O vacancy near the SiO2/4H-SiC interface on the polar basal-plane faces, 5.6 Å into the amorphous SiO2 from interface 2, the C face, (000-1), of 4H-SiC against SiO2, total charge 0, reaction: Si-Si + a free H atom → Si• + H-Si, or a bridge of H; LC-ωPBE (remark: one path at one site in one model; not checked against measurements); IS energy w.r.t. neutral site + H atom at infinite separation: 0.05 eV; ETS vs. neutral site + free H atom: 0.22 eV; relative energy of the final state, neutral site plus free H atom as reference: -1.05 eV